DFT results

tetragonal InGaAs₂(100) [zincblende (110)]/tetragonal AlGaAs₂(100) [zincblende (110)] stack | r2SCAN+rVV10 (remark: not checked against measurements) | barrier height for holes going from InGaAs₂ to AlGaAs₂ 0.39 eV | barrier height for electrons going from AlGaAs₂ to InGaAs₂ -0.74 eV
orthorhombic SrBi₂Ta₂O₉(110)/hexagonal InGaO₃(0001) stack | r2SCAN+rVV10 with HSE06 band edges | barrier height for holes going from SrBi₂Ta₂O₉ to InGaO₃ 0.44 eV | barrier height for electrons going from InGaO₃ to SrBi₂Ta₂O₉ 0.88 eV
tetragonal CdSiAs₂(101)/tetragonal ZnGeAs₂(101) stack, fit 2 | r2SCAN+rVV10 with dielectric-dependent hybrid r2SCAN band edges (remark: not checked against measurements) | barrier height for holes going from CdSiAs₂ to ZnGeAs₂ -0.29 eV | barrier height for electrons going from ZnGeAs₂ to CdSiAs₂ 0.27 eV
orthorhombic Pb₃O₄(100)/monoclinic MgMoO₄(010) stack | r2SCAN+rVV10 with HSE06 band edges | barrier height for holes going from Pb₃O₄ to MgMoO₄ 1.36 eV | barrier height for electrons going from MgMoO₄ to Pb₃O₄ -2.02 eV
tetragonal InGaP₂(112) [zincblende (110)]/tetragonal ZnSnAs₂(110) stack, fit 3 | r2SCAN+rVV10 with HSE06 band edges (remark: not checked against measurements) | barrier height for holes going from InGaP₂ to ZnSnAs₂ -0.50 eV | barrier height for electrons going from ZnSnAs₂ to InGaP₂ 0.64 eV
tetragonal AgLaOS(001)/tetragonal MgSiAs₂(001) stack | r2SCAN+rVV10 with HSE06 band edges | barrier height for holes going from AgLaOS to MgSiAs₂ -0.51 eV | barrier height for electrons going from MgSiAs₂ to AgLaOS 0.12 eV
chalcopyrite CuInTe₂(110)/tetragonal CdSnAs₂(110) stack | r2SCAN+rVV10 with dielectric-dependent hybrid r2SCAN band edges (remark: not checked against measurements) | barrier height for holes going from CuInTe₂ to CdSnAs₂ 0.19 eV | barrier height for electrons going from CdSnAs₂ to CuInTe₂ 0.78 eV
PbFCl-type BaHCl(001)/orthorhombic Ba₂ZnSb₂(010) stack | r2SCAN+rVV10 with HSE06 band edges | barrier height for holes going from BaHCl to Ba₂ZnSb₂ -3.22 eV | barrier height for electrons going from Ba₂ZnSb₂ to BaHCl 0.60 eV
tetragonal ZnSnAs₂(110)/tetragonal CdSnAs₂(110) stack | r2SCAN+rVV10 with HSE06 band edges (remark: not checked against measurements) | barrier height for holes going from ZnSnAs₂ to CdSnAs₂ 0.00 eV | barrier height for electrons going from CdSnAs₂ to ZnSnAs₂ 0.45 eV
orthorhombic SrBi₂Ta₂O₉(100)/spinel Co₃O₄(100) stack | r2SCAN+rVV10 with HSE06 band edges | barrier height for holes going from SrBi₂Ta₂O₉ to Co₃O₄ -0.68 eV | barrier height for electrons going from Co₃O₄ to SrBi₂Ta₂O₉ -0.15 eV
R-3 MgPSe3(0001) on R3m MoS2(0001) | r2SCAN+rVV10 with HSE06 band edges | barrier height for holes going from MgPSe₃ to MoS₂ -0.91 eV | barrier height for electrons going from MoS₂ to MgPSe₃ 0.68 eV
tetragonal CdZnTe₂(100) [zincblende (110)]/c-BN(110) stack | r2SCAN+rVV10 with HSE06 band edges | barrier height for holes going from CdZnTe₂ to BN 2.47 eV | barrier height for electrons going from BN to CdZnTe₂ -1.80 eV
defect chalcopyrite ZnAl₂Se₄(100)/tetragonal ZnGeP₂(100) stack | r2SCAN+rVV10 with HSE06 band edges | barrier height for holes going from ZnAl₂Se₄ to ZnGeP₂ -0.88 eV | barrier height for electrons going from ZnGeP₂ to ZnAl₂Se₄ 0.49 eV
orthorhombic GeSe(100)/rock-salt MgO(100) stack | r2SCAN+rVV10 with HSE06 band edges | barrier height for holes going from GeSe to MgO 1.33 eV | barrier height for electrons going from MgO to GeSe -4.03 eV
Pm-3m KHgF3(110) on Fddd Ag2SO4(011) | r2SCAN+rVV10 with HSE06 band edges | barrier height for holes going from KHgF₃ to Ag₂SO₄ 0.32 eV | barrier height for electrons going from Ag₂SO₄ to KHgF₃ -0.68 eV
triclinic In₄Sn₃O₁₂(001)/tetragonal HfO₂(100) stack | r2SCAN+rVV10 with HSE06 band edges | barrier height for holes going from In₄Sn₃O₁₂ to HfO₂ -0.52 eV | barrier height for electrons going from HfO₂ to In₄Sn₃O₁₂ -4.05 eV
rhombohedral GeTe(112̄0)/monoclinic ScTaO₄(110) stack | r2SCAN+rVV10 with HSE06 band edges | barrier height for holes going from GeTe to ScTaO₄ 4.08 eV | barrier height for electrons going from ScTaO₄ to GeTe -1.01 eV
cubic Li₂Se(110)/tetragonal Cu₂ZnGeS₄(110) stack | r2SCAN+rVV10 with HSE06 band edges | barrier height for holes going from Li₂Se to Cu₂ZnGeS₄ -0.34 eV | barrier height for electrons going from Cu₂ZnGeS₄ to Li₂Se 1.67 eV
tetragonal CuGaSe₂(110)/cubic ZnS(110) stack | r2SCAN+rVV10 with dielectric-dependent hybrid r2SCAN band edges | barrier height for holes going from CuGaSe₂ to ZnS 1.66 eV
cubic SrTiO₃(110)/perovskite YScO₃(100) stack | r2SCAN+rVV10 with HSE06 band edges | barrier height for holes going from SrTiO₃ to YScO₃ 0.27 eV | barrier height for electrons going from YScO₃ to SrTiO₃ -2.70 eV
tetragonal Si₃Ge(110) [diamond structure (100)]/cubic Ge(100) stack, fit 2 | r2SCAN+rVV10 (remark: not checked against measurements) | barrier height for holes going from Si₃Ge to Ge -0.56 eV | barrier height for electrons going from Ge to Si₃Ge -0.47 eV
cubic BAs(100)/cubic BeS(100) stack, fit 3 | HSE (remark: this method missed its lab check) | barrier height for holes going from BAs to BeS 3.07 eV | barrier height for electrons going from BeS to BAs 0.75 eV
orthorhombic BaGeO₃(001)/trigonal AgScSe₂(101̄2) stack | r2SCAN+rVV10 with HSE06 band edges | barrier height for holes going from BaGeO₃ to AgScSe₂ -3.98 eV | barrier height for electrons going from AgScSe₂ to BaGeO₃ 0.18 eV
cubic AlP(110)/cubic Ge(110) stack | HSE | barrier height for holes going from AlP to Ge -1.85 eV